Computed values

Task: estimate the HSE06 on r2SCAN geometries result for an O atom (bonded to 3 In and 1 Zn; 3.97 Å from the defect) at interstitial H (charge -1; as a hydroxyl; nearest metals Ga at 2.4 Å, Zn at 2.4 Å, Zn at 2.6 Å, Zn at 2.7 Å and Zn at 2.9 Å) in amorphous In-Ga-Zn-O (In:Ga:Zn = 2:1:2) (remark: such values missed their lab check; a learned potential made the glass; metals trap two of the electrons, and in HSE06 such forms are almost never as stable as charge +1; includes a lasting rearrangement of the glass).
Answer: ¹⁷O quadrupole coupling C_Q (eQV_zz/h) -2.30 MHz

Task: estimate the RPBE//rev-vdW-DF2 result for the reaction TiBr4* + SiCl3* → TiBr3* + SiBrCl3* on Si-terminated TiSi(210) (axes b < c < a) (remark: this method puts whole depositions too far uphill).
Answer: ΔE_rxn (species adsorbed separately) 0.72 eV

Task: estimate the HSE06 ΔSCF on r2SCAN+rVV10 geometries result for a surface O atom (bonded to 3 Hf, and to Mo of the adsorbate; 1.2 Å below the adsorbate-free surface's top heavy atom) beside the adsorbed product of the step O-MoF5* + H2O → O-MoF4(OH)* + HF (earlier: MoF6 binds at O-H and loses F as HF) on hydroxylated monoclinic HfO2(-111), with 2.3 terminal OH and 2.3 bridging OH per nm² (coverage 0.76 per nm²) (remark: its lab check passed, but had no case like this; the product may have lower forms).
Answer: binding energy E_b of the oxygen 1s level with respect to the vacuum level of the surface without adsorbates (calibrated to one measured line) 536.09 eV and O 1s BE shift from the substrate signal 0.89 eV

Task: estimate the RPBE on r2SCAN geometries result for Co_{N} in tetragonal TiTaN2 (No. 141) (an ordered alloy) (remark: not checked against measurements).
Answer: defect formation energy of dissolved Co, chemical potentials set by bulk Co and N2 3.95 eV

Q: What does ωB97M(2)//PBE0-D3(BJ) give for the gas-phase reaction W(CH3)6 → W(CH3)5 + CH3?
A: The reaction enthalpy Δ_rH at T = 298 K is 164.9 kJ/mol.

Task: estimate the rev-vdW-DF2//r2SCAN+rVV10 result for the etch step (*C)3Si(OH) + HF(g) → (*C)2SiF(OH) + *CH (HF breaking the Si-C back bond) on 4H-SiC(0001) with a monolayer of OH (one on each top-layer Si) (0.98 nm² cell) (remark: r2SCAN+rVV10 missed its lab check on barriers; on the hexagonally stacked one of this polytype's two terraces).
Answer: E_a (from the adsorbed state) 3.46 eV, E(TS) − E(separated reactants) 2.96 eV and activation energy of the reverse reaction 1.46 eV

Task: estimate the PBE0-D3(BJ)/SMD//B3LYP-D4 result for the aqueous cleavage of the Ge-O bond of GeH3-OH by F⁻ (3 further explicit waters, etchant at 1 mol/L, associative path) (remark: this method missed its lab check; no saddle was found, so a constrained structure stands in for it).
Answer: Gibbs free energy of the first transition state (Ge-F bond formation) relative to the separated reactants at 25 °C 47.6 kJ/mol and ΔG‡ of the second TS (Ge–O scission with H transfer, 25 °C) measured from the separated reactants 82.4 kJ/mol

Task: estimate the r2SCAN with spin–orbit coupling result for Pd3Pb2Se2 (R-3m) (r2SCAN structure).
Answer: Fermi velocity averaged over the Fermi surface 3.36 ×10⁵ m/s

Q: What does r2SCAN give for an O atom (bonded to 3 In and 1 Zn; 3.76 Å from the defect) at interstitial H (charge -1; as H on metal; nearest metals In at 1.9 Å, In at 2.1 Å, In at 2.9 Å, In at 3.0 Å and Zn at 3.4 Å) in amorphous In-Ga-Zn oxide (In:Ga:Zn = 4:1:1) (remark: such values missed their lab check; a learned potential made the glass; usually not the lowest form at this charge; the sign means little, as η is near 1)?
A: The ¹⁷O quadrupole coupling C_Q (eQV_zz/h) is 1.70 MHz and the electric field gradient asymmetry parameter is 0.93.

Task: estimate the rev-vdW-DF2 result for the reaction Ni(iPr-dad)* → Ni* + iPr-dad* on Ni-terminated δ-Ni2Si(100) (axes b < a < c) (iPr-dad: 1,4-diisopropyl-1,4-diazabutadiene) (remark: this method puts whole depositions too far uphill).
Answer: ΔE_rxn (species adsorbed separately) 0.12 eV

Task: estimate the harmonic transition-state theory on rev-vdW-DF2 result for the surface reaction SiH2Cl_ads → SiHCl_ads + H_ads on CoSi2(110), Co/Si termination (remark: this method missed its lab check on barriers).
Answer: log10(k_f/s⁻¹) at 200 °C 12.4, log10(k_f/s⁻¹) at 300 °C 12.6, log10(k_f/s⁻¹) at 400 °C 12.7 and lg(k_rev/s⁻¹) at 300 °C, site-normalised, unit coverages 12.6

Task: estimate the r2SCAN+rVV10 result for a wurtzite-type Al0.67Sc0.33N(0001) capacitor with Ti-terminated TiN(111) electrodes at zero bias (8 cation planes thick, ordered alloy with zigzag chains of the rarer cation, at -1% biaxial strain, rock-salt TiN strained to fit the film, abrupt single-domain model, at the interface that the polarization points away from) (remark: not checked against measurements; the electrode is strained by up to 6.5%).
Answer: out-of-plane separation Δz between the film's outermost cations and the electrode's terminating plane 2.48 angstrom, buckling of the first electrode layer 0.07 angstrom, total Bader charge in the interface-side half of the electrode slab 6.15 e/nm², mean QTAIM charge of the outermost N atoms in the film -2.18 e and maximum height of the film's N atoms above its outermost cation plane 0.87 angstrom